vdW-DF-cx gives Sn4PbGeSi2 in I-4 an energy of formation of 0.16 eV per atom.

LDA gives TiNiCuAl in F-43m an energy of formation of -0.52 eV per atom.

r2SCAN+rVV10 gives Ti4AuAsO2 in P-6m2 (remark: doubtful: it includes the strain energy of another functional's geometry) an energy of formation of -1.64 eV per atom.

LAK predicts that CuGa2Te4 in P-42m (remark: doubtful: it includes the strain energy of another functional's geometry) has an energy of formation of -0.30 eV per atom.

LDA gives CsK2Au3Br6 in C2/m (remark: doubtful: it includes the strain energy of another functional's geometry) an energy of formation of -1.00 eV per atom.

MACE-MPA-0 (machine-learned potential) gives MgCd6O7 in Imm2 an energy of formation of -1.36 eV per atom.

PBEsol gives Ba2MgSeO6 in Fm-3m (remark: doubtful: two programs disagree under PBEsol) an energy of formation of -2.19 eV per atom.

r2SCAN predicts that Ca3Ag2Al in Cmmm has an energy of formation of -0.26 eV per atom.

BEEF-vdW gives Li3MoO3F3 in R3 an energy of formation of -2.63 eV per atom.

PBEsol predicts that ordered Ga0.5Al0.5P0.5Sb0.5 in P-4m2 has an energy of formation of -0.23 eV per atom.

r2SCAN predicts that Ca3PbF8 in Pm-3m has an energy of formation of -3.82 eV per atom.

r2SCAN+D3(BJ)-ATM+SOC predicts that Rb2ScInI4Br2 in P-1 has an energy of formation of -1.69 eV per atom.

SevenNet-0 (machine-learned potential) predicts that chalcopyrite AuInTe2 has an energy of formation of -0.28 eV per atom.

PBEsol gives KCoSe2 in R3m an energy of formation of -0.60 eV per atom.

HSE06 predicts that PtTiCuAl3 in Pmm2 has an energy of formation of -0.50 eV per atom.

LDA gives AgAu5Zn4 in C2/m (remark: doubtful: it includes the strain energy of another functional's geometry) an energy of formation of -0.17 eV per atom.

HSE06 gives ordered Cd0.125Hg0.5Zn0.375Se in R3m an energy of formation of -0.56 eV per atom.

r2SCAN+SOC predicts that AuAgF6 in R-3 has an energy of formation of -1.23 eV per atom.

PBEsol predicts that TiO3 in R-3m has an energy of formation of -1.71 eV per atom.

PET-OMAD-S (machine-learned potential) gives ordered Ba0.5Sr0.5PdAl2 in Amm2 an energy of formation of -0.60 eV per atom.

r2SCAN gives MgY2SiN4 in I-42m an energy of formation of -1.33 eV per atom.

OFR2 predicts that MgSb4O8 in P-1 (remark: doubtful: it includes the strain energy of another functional's geometry) has an energy of formation of -1.42 eV per atom.

LDA gives In5AlP6 in P3m1 an energy of formation of -0.26 eV per atom.

MACE-MPA-0 (machine-learned potential) predicts that Na5InO4 in C2/m has an energy of formation of -1.44 eV per atom.